{"compound": "O vacancy with 2 La in place of 2 Hf beside it near the interface of amorphous HfO2 on monolayer MoS2", "system": "at a depth of 1.1 Å in amorphous HfO₂ from interface 1", "method": "HISS", "remark": "one site in one model; the defect moves or rebonds away from this site; a nearby site is lower; a lower state of another sort isn't counted; includes a wider rearrangement of the stack; involves a charge at which the stack's own anions bond to each other; the same calculation in HSE06 missed its lab check", "transition level above valence band of monolayer MoS2 (+2/+1) [eV]": 0.78}